First-principles data

We ran rev-vdW-DF2 on H2 adsorbed on Ru(0001) precovered with 2.9 tmm per nm² (1.02 nm² cell, tmm: trimethylenemethane) (remark: this method missed its lab check on clean surfaces; an adsorbed state may be short-lived; it may split as it lands) and found that its adsorption energy relative to that on the clean surface (positive = destabilized) is 0.25 eV.
When gaseous RhF2(OH)⁻ (doublet, anion of: difluoro(hydroxo)rhodium) is calculated with ωB97X-D3(BJ), the Rh–F interatomic distance (central atom to ligand) is 1.965 angstrom, the rhodium–oxygen distance is 1.908 angstrom, the θ(F–Rh–F) is 102 deg, the F-Rh-O bond angle (min.) is 87 deg and the θ_max(F–Rh–O) is 171 deg.
We ran TASK on vacant O site near the boundary between non-crystalline HfO₂ and non-crystalline InGaZnO₄ (distance to interface 2 = 4.1 Å, in a-InGaZnO₄, nearest neighbors 1 × Ga, 3 × In) (remark: one site in one model; one charge is only metastable; the glass itself may hold the carrier; the defect moves or rebonds away from this site; a nearby site is lower; a lower state of another sort isn't counted; a lower structure may be missing; the same calculation in HSE06 missed its lab check) and found that its Et − Ev (+2/+1), a-InGaZnO₄ is 2.99 eV.
We ran HSE06 on r2SCAN geometries on an O atom (bonded to 3 In and 1 Zn; 2.56 Å from the defect) at an O vacancy holding one H (charge +1; as H on metal; the missing O was bonded to 1 In and 2 Zn; nearest metals Zn at 1.5 Å, Zn at 1.6 Å, In at 2.5 Å, Ga at 2.9 Å and Zn at 3.4 Å) in low-density amorphous InGaZnO₄ (5.53 g/cm³) (remark: such values missed their lab check; a learned potential made the glass; the sign means little, as η is near 1) and found that its ¹⁷O quadrupolar coupling constant C_Q is -2.45 MHz.
When the gas-phase reaction MoF3 → MoF2 + F is calculated with PBE0-D3(BJ), the Mo-F bond distance to the departing ligand in the reactant complex is 1.852 angstrom, the total bond order to the leaving ligand (Wiberg-Mayer analysis) is 0.80, the relaxed force constant of the breaking bond is 433 N/m, the total Bader charge of the departing ligand in the reactant complex is -0.65 e and the electronic dissociation energy with fragments kept at their geometries in the reactant is 527 kJ/mol.
We ran HSE06 on Os on Hf's site in monoclinic HfO2 (space group P21/c) (net spin 1 μB at charge -3 and 0 μB at charge -4, in a metastable form at charge -3) (remark: one charge is never the lowest (negative U)) and found that its mass-weighted displacement ΔQ between charge states -3 and -4 is 2.28 amu^½ Å and its peak atomic displacement for the -3/-4 charge-state pair is 0.14 angstrom.
We ran ωB97M-V//r2SCAN+rVV10 with a CCSD(T) cluster correction on the reaction O-H* + SiMe3(NEt2) → O-SiMe2(NEt2)* + CH4 (first ligand exchange) on amorphous SiO2 with 4.1 OH per nm² (1.45 nm² cell) (remark: not checked against measurements; one patch of a glass that a learned potential made) and found that its binding energy before reaction (negative if bound) is -1.06 eV, its E(separated products) − E(separated reactants) is -1.83 eV, its reaction energy excluding product desorption (separated reactants to adsorbed products) is -2.03 eV and its desorption energy of the gas-phase product is 0.20 eV.
When the (210) surface of nickel disilicide (NiSi₂) (space group Fm3̄m, #225) (outer planes as cut: Si2/Ni/Si2/Ni at depths of 0.0/0.6/1.2/1.8 Å) is calculated with rev-vdW-DF2 (remark: not checked against measurements; in this method the crystal is unstable against its neighbouring phases), the surface energy per unit area (at mid-range chemical potentials) is 1.36 J/m², the surface energy per unit area (Si-poor limit) is 1.36 J/m² and the surface energy per unit area (Si-rich limit) is 1.36 J/m².
When the point defect Sr_Al in aluminum nitride (AlN) (q = -1, w/o free-carrier scattering, directional avg.) is calculated with r2SCAN + T-matrix and Boltzmann transport (remark: this method missed its lab check on dopants that give free carriers; the defect's scattering is probably a little low), the concentration of defects at which the phonon thermal conductivity at 300 K falls by 10% is 1.8e+18 per cm³ and the concentration of defects at which the phonon thermal conductivity at 300 K falls by 50% is 3.8e+19 per cm³.
When wurtzite Al₀.₆₇Sc₀.₃₃N doped with 16.7% B on the cation sites (Al₂₄Sc₁₆B₈N₄₈ SQS (one configuration), (0001) film strained biaxially by 0%, homogeneous +P to -P or reverse switching through the layered hexagonal structure) is calculated with PBEsol (remark: not checked against measurements), the ΔEsw (switching barrier) is 200.9 meV per formula unit and the energy of the switched state relative to the initial state, with the dopant sites unchanged is 32.8 meV per formula unit.
When the reaction of the H₂F₃⁻ anion with SiF₃–OSi(OH)₃ (model compound for SiO₂) that cleaves the Si–O linkage in water (with 3 extra explicit water molecules and 1 M etchant, via an associative route) is calculated with PBE0-D3(BJ)/SMD//B3LYP-D4 (remark: this method missed its lab check), the Gibbs free energy barrier at 25 °C (largest rise from the reactants or any preceding minimum) is 27.1 kJ/mol and the per-bond log10 TST rate (rate in s⁻¹) for 1 M etchant at T = 25 °C is 8.0.
When the point defect P_Ga in alpha-gallium oxide (space group R3̄c, #167) (q = +2, w/o free-carrier scattering, directional avg.) is calculated with r2SCAN + T-matrix and Boltzmann transport (remark: this method missed its lab check on dopants that give free carriers; the defect's scattering is probably a little low), the phonon thermal conductivity at 300 K and a defect density of 1 × 10¹⁷ cm⁻³ is 16.3 W/mK, the lattice thermal conductivity (LTC) with 1 × 10^18 defects/cm^3 at T = 300 K is 16.3 W/mK, the lattice heat conductivity for 1 × 10¹⁹ defects per cubic centimeter at 300 K is 16.2 W/mK, the κL at 300 K with 1 × 10²⁰ defects/cm³ is 15.0 W/mK and the κ_lat(300 K) at a defect concentration of 1×10²¹ cm⁻³ is 10.3 W/mK.